Simulation summary

When Pb2ZnSi2O7 (Fddd) is calculated with DFT (r2SCAN), the magnetic moment is 0.00 μB per atom.
We ran DFT (r2SCAN) on tetragonal LaB₆H (P4/mmm) and found that its magnetic moment is 0.00 μB per atom.
When cubic ordered Mg₀.₅Zn₀.₅Al₂O₄ (F-43m) is calculated with DFT (r2SCAN), the magnetic moment is 0.00 μB per atom.
When monoclinic Lu₃InN₄ (P2/c) is calculated with DFT (r2SCAN), the magnetic moment is 0.00 μB per atom.
When hexagonal KBaLuH₆ (P-6m2) is calculated with r2SCAN+rVV10, the magnetic moment is 0.00 μB per atom.
We ran r2SCAN+U on triclinic Gd₇Cu₁₆TiO₃₂ (P1) (remark: the magnetic order is undecided) and found that its magnetic moment is 1.04 μB per atom.
When Sc2GeTe (R-3m) is calculated with DFT (r2SCAN), the magnetic moment is 0.00 μB per atom.
When RbCu3Se2 (P-3m1) is calculated with DFT (r2SCAN), the magnetic moment is 0.00 μB per atom.
When orthorhombic Ir₁₉Al₁₇Si₂₅ (Imm2) is calculated with DFT (r2SCAN), the magnetic moment is 0.00 μB per atom.
We ran DFT (r2SCAN) on LiTaW3S8 (P63/mmc) and found that its magnetic moment is 0.00 μB per atom.
When trigonal MgPtCdGa (P-3m1) is calculated with DFT (r2SCAN), the magnetic moment is 0.00 μB per atom.
We ran hybrid DFT (HSE06) on orthorhombic Sr₃Lu(BO₃)₃ (Cmc2₁) and found that its magnetic moment is 0.00 μB per atom.
When orthorhombic HoNi₄In (Cmmm) is calculated with DFT (r2SCAN) (remark: 4f moments left out), the magnetic moment is 0.00 μB per atom.
When Cs2Ge2O3 (I213) is calculated with hybrid DFT (HSE06), the magnetic moment is 0.00 μB per atom.
We ran DFT (r2SCAN) on Zr3Re5Os (R-3) and found that its magnetic moment is 0.00 μB per atom.
When monoclinic CuV₂O₆ (copper metavanadate) (P2₁/c) is calculated with hybrid DFT (HSE06) (remark: the magnetic order is undecided), the magnetic moment is 0.11 μB per atom.